Computed values

crystal  system  theory  remark  result
clean tungsten (110) surface  reaction WCl5 → WCl4* + Cl* at a full inhibitor layer of butanethiol (bound by BuSH → C4H9S* + ½ H2; 6.1 per nm²), A = 1.48 nm² per cell  r2SCAN+rVV10  not checked against measurements; the inhibitors move aside, over an unknown barrier; the top may be a constrained point on the way into the layer  apparent barrier (transition state vs. separated reactants) 1.91 eV
a-Si₃N₄ with 4.3 NH₂/nm² and 4.3 NH/nm²  reaction [C8H17O3P]H* + HfCp(NMe2)3 → [C8H17O3P]Hf(C5H5)(NMe2)2* + HNMe2 (HfCp(NMe2)3 = (cyclopentadienyl)tris(dimethylamido)hafnium) at a full inhibitor layer of octylphosphonic acid (bound by OctPO3H2 + NH2* → PC8H18O3* + NH3; 4.3 per nm²), less one molecule per cell,, A = 1.16 nm² per cell  r2SCAN+rVV10  one patch of a glass that a learned potential made; the reference layer relaxed to a lower form; the slab has a lower form  length of the reacting H–N bond in the transition-state structure 2.55 angstrom; length of the reacting Hf–O bond in the transition-state structure 3.72 angstrom; length of the reacting O–H bond in the transition-state structure 0.97 angstrom; length of the reacting Hf–N bond in the transition-state structure 2.14 angstrom